Calculated properties

Within r2SCAN meta-GGA, RbU2O6 [P4mm] is found to have an incompressibility of 146 GPa.

Within r2SCAN meta-GGA, CoNi2Be3 [P63/mmc] is found to have a theoretical density of 6.28 g/cm3, a cohesive energy (E<sub>coh</sub>) of 4.43 eV per atom and a Fermi-level density of states of 0.40 per eV per atom.

the (100) VPd<sub>6</sub>Ag surface [Fm-3m] was studied in r2SCAN meta-GGA, where its E<sub>surf</sub> equals 1.59 J/m2.

Cs2PtI4Cl2 [C2/m] was studied in r2SCAN meta-GGA, where its formation energy per atom equals -1.14 eV per atom.

MgNi<sub>4</sub>Al<sub>6</sub>SiO<sub>16</sub> [I-42d] (plane: (0 0 1), along: 1 0 0) was studied in r2SCAN meta-GGA, where its theoretical shear strength of the (001) planes in the a direction equals 28.9 GPa and its shear strain at maximum shear stress equals 25 %.

Within HSE06 hybrid DFT, GdAsO<sub>3</sub> [P6<sub>3</sub>/mmc] is found to have a computed band gap of 2.23 eV.

Within r2SCAN+U, Co<sub>2</sub>VO<sub>5</sub> [Cc] is found to have a shear modulus of 70 GPa and an E of 184 GPa.

Within HSE06 hybrid DFT, Fe<sub>16</sub>Al<sub>4</sub>Ge<sub>3</sub>O<sub>32</sub> [P1] is found to have a computed band gap of 0.95 eV.

ScCr<sub>2</sub>Zn [C2] was studied in r2SCAN meta-GGA, where its formation energy per atom equals 0.04 eV per atom.

SiTe2 [I-42d] was studied in r2SCAN meta-GGA, where its incompressibility equals 17 GPa.

Al<sub>4</sub>GeC<sub>2</sub> [Cmcm] was studied in r2SCAN meta-GGA, where its total magnetic moment per atom equals 0.00 μ_B/atom.

Within DFT (PBEsol), Nb3MnC [Cmcm] is found to have a theoretical density of 8.27 g/cm3, a decomposition energy (negative if stable) of 68 meV/atom and a Fermi-level density of states of 0.52 per eV per atom.